First-principles data

Task: estimate the HSE06 result for BiTl2FeO6 (P1) (120-degree spiral spin configuration).
Answer: magnetization M 0.0 μB/atom

Q: What does GGA-PBEsol give for Ca2Si3O8 (C2/m)?
A: The median optical transition energy is 11.79 eV.

Task: estimate the GGA-PBEsol result for Nb4W2Mo3 (P-3m1) (ε_biax = +0.5% in the (0001) plane).
Answer: mean atomic volume 16 Å^3/atom

Task: estimate the SCAN result for V6C3P (R3).
Answer: D(E) averaged from about 0.2 eV below to about 0.2 eV above E_F 0.666 states/eV per atom